DFT results

LAK on r2SCAN geometries predicts that a Ga atom (bonded to 4 O; 3.50 Å from the defect) at an O vacancy (charge +2; the missing O was bonded to 1 In and 2 Ga; nearest metals Ga at 1.9 Å, Ga at 2.2 Å, In at 2.7 Å, Ga at 3.2 Å and Zn at 3.5 Å) in low-density non-crystalline InGaZnO4 (mass density 5.24 g/cm³) (remark: such values missed their lab check; a learned potential made the glass; the sign means little, as η is near 1) has a C_Q(⁷¹Ga) of -26.3 MHz.

LAK on r2SCAN geometries gives a Ga atom (bonded to 4 O; 3.38 Å from the defect) at an O vacancy (charge +2; the missing O was bonded to 1 Ga and 2 Zn; nearest metals Zn at 2.4 Å, Zn at 2.6 Å, Ga at 2.8 Å, Ga at 3.4 Å and Ga at 3.4 Å) in amorphous indium gallium zinc oxide with an atomic ratio of In:Ga:Zn = 1:3:2 (remark: such values missed their lab check; a learned potential made the glass) a C_Q(⁷¹Ga) of 9.7 MHz.

r2SCAN with semicore states predicts that a Ga atom (bonded to 5 O at 1.88 to 2.17 Å) in Ga2O3 with an amorphous structure (melt-quench model no. 3, without defects) (remark: such values missed their lab check; a learned potential made the glass) has a C_Q(⁷¹Ga) of 15.4 MHz.

r2SCAN predicts that a Ga atom (bonded to 4 O at 1.81 to 1.89 Å) in gallium zinc oxide (amorphous, 5 Ga per 1 Zn) (melt-quench model no. 1, without defects) (remark: such values missed their lab check; a learned potential made the glass) has a C_Q(⁷¹Ga) of 22.8 MHz and an EFG asymmetry parameter η of 0.65.